Simulation summary

PBEsol ΔSCF on r2SCAN+rVV10 geometries predicts that a C atom (in a molecule with no bond to the surface; bonded to H and 2 C; one of 5 alike) of intact adsorbed aniline on α-cristobalite SiO<sub>2</sub>(101) with 4.9 Q³ silanols/nm² (areal coverage of 0.61 per square nanometer) (remark: not checked against measurements) has a core-level C 1s binding-energy shift (relative to C bonded to H and 2 C in gaseous aniline, 1.39 and 1.39 Å from its heavy neighbours) of 0.11 eV.